DFT results

r²SCAN+rVV10 run on Y,W-codoped polar orthorhombic Hf₀.₅Zr₀.₅O₂ (Pca2₁) with 6.25% Y and 3.12% W on the cation sites, fully relaxed (zero stress), one Zr₁₅Hf₁₄Y₂WO₆₄ SQS realization, single ferroelectric domain, Voigt axes 1 ∥ long lattice vector and 3 ∥ P counted from fluorite (remark: not checked against measurements) finished: e33 = -1.58 C/m2, e31 = -1.81 C/m2, e32 = -1.70 C/m2, e15 = -0.25 C/m2, e24 = 0.68 C/m2
r²SCAN+rVV10 run on polar orthorhombic (Pca21) ZrO2 with Sn on 6.25% of the cation sites, (111) film at +2% biaxial strain, one quasi-random Zr30Sn2O64 cell, single domain, axis 1 the long one and 3 along the polarization as counted from fluorite (remark: not checked against measurements) finished: e33 = -2.06 C/m2, e31 = -3.26 C/m2, e32 = -2.42 C/m2, e15 = -0.47 C/m2, e24 = 0.66 C/m2
DFT-LDA run on Zn₀.₆₇Mg₀.₃₃O (wurtzite), La content 4.17% of cation sites, compensating cation vacancies 2.08% of cation sites, zero stress, one Zn₂₉Mg₁₆La₂O₄₈ special quasirandom structure (SQS), single-domain (remark: not checked against measurements) finished: e33 = 1.66 C/m2, e31 = -0.45 C/m2, e15 = -0.44 C/m2, effective piezoelectric stress coefficient e31,f of a clamped film = -1.37 C/m2
HSE06 hybrid DFT run on wurtzite AlN with Fe on 25% of the cation sites, stress-free, one quasi-random Al36Fe12N48 cell, single domain (remark: not checked against measurements; an electronic state is unsure) finished: e33 = 1.39 C/m2, e31 = -0.53 C/m2, e15 = -0.24 C/m2, effective piezoelectric stress coefficient e31,f of a clamped film = -1.03 C/m2
HSE06 hybrid DFT run on Ge,Sn-codoped polar orthorhombic ZrO₂ (Pca2₁) with 6.25% Ge and 6.25% Sn on the cation sites, fully relaxed (zero stress), one Zr₂₈Ge₂Sn₂O₆₄ SQS realization, single ferroelectric domain, Voigt axes 1 ∥ long lattice vector and 3 ∥ P counted from fluorite (remark: not checked against measurements; the polar phase is strongly distorted) finished: e33 = -2.83 C/m2, e31 = -3.82 C/m2, e32 = -2.77 C/m2, e15 = -0.61 C/m2, e24 = 0.62 C/m2
r2SCAN meta-GGA run on wurtzite GaN with 25% Be and 25% Ge on the cation sublattice, zero stress, one Ga₂₄Be₁₂Ge₁₂N₄₈ special quasirandom structure (SQS), single-domain (remark: not checked against measurements) finished: e33 = 0.45 C/m2, e31 = -0.22 C/m2, e15 = -0.14 C/m2, effective piezoelectric stress coefficient e31,f of a clamped film = -0.32 C/m2